DFT results

* Pd6Zn2B, (111) film, around 9 Å in thickness, indices relative to the ordered structure's axes, outermost Pd exchanged for Pt: v2-sregTM calculated energy gap 0.00 eV
* Pt8Te (I4/mmm): r2SCAN+SOC (remark: doubtful: it includes the strain energy of another functional's geometry) formation energy 0.07 eV atom⁻¹
* PuNiC2 (Amm2), S at the C position, 25% S doping: TM (remark: doubtful: the average over energy may be far from the value at the Fermi level itself, and can even change the other way) electronic DOS in a window of about ±0.4 eV centered on the Fermi energy 1.010 states/eV per atom
* Au2InSn, (11-20) film, around 8 Å in thickness, indices relative to the ordered structure's axes, outermost In exchanged for Al: DFT (LDA) electronic DOS in a window of about ±0.2 eV centered on the Fermi energy 0.297 states/eV per atom
* Hf2CuGe2 (C2/m): SevenNet-0 (machine-learned potential) (remark: without LO-TO splitting) maximum zone-center phonon frequency (no LO-TO splitting) 234 cm-1
* IrAgCu6 (P4/mmm), Mg at the Ag position, 1/4 substitution: DFT-PBEsol substitutional energy -0.48 eV
* MnCo6P4 (P-6m2), Ni at the Co position (11-fold site), 8.33% Ni doping: PBEsol+DMFT largest long-lived d-shell local moment in the paramagnetic state 3.484 Bohr magnetons, largest instantaneous d-shell magnetic moment 3.644 Bohr magnetons
* Cs2Li3GaO4 (Ibam), Ni at the Li position (site 2 of 2), 1/12 substitution: RS-DDH calculated largest energy gap near the Fermi level 3.959 eV, calculated HOMO-LUMO gap 3.959 eV, total spin magnetic moment of the cell 1 Bohr magnetons, largest single-site spin moment (m_max) 0.951 Bohr magnetons